Simulation summary

1. Hg2MnF8 (space group C2/m): r2SCAN+U average manganese spin moment with its induced spin polarisation included 3 Bohr magnetons
2. BaRhO3 (space group P63/mmc): r²SCAN average rhodium spin moment with its induced spin polarisation included 0.46 Bohr magnetons
3. La2NiScO6 (space group P21/c): r2SCAN+U average nickel spin moment with its induced spin polarisation included 1 Bohr magnetons
4. VNi4Ga3 (space group P4/mmm, tetragonal): r²SCAN average vanadium spin moment with its induced spin polarisation included 2.12 Bohr magnetons
5. YVO3 (space group P63cm, hexagonal): r2SCAN+U average vanadium spin moment with its induced spin polarisation included 2 Bohr magnetons
6. orthorhombic copper metagermanate: r2SCAN+U+rVV10 average copper spin moment with its induced spin polarisation included 1 Bohr magnetons
7. CeCrSbO6 (space group P-31c, trigonal): r2SCAN+U average chromium spin moment with its induced spin polarisation included 3 Bohr magnetons
8. LiGe2VO6 (space group P21/c, monoclinic): r2SCAN+U average vanadium spin moment with its induced spin polarisation included 2 Bohr magnetons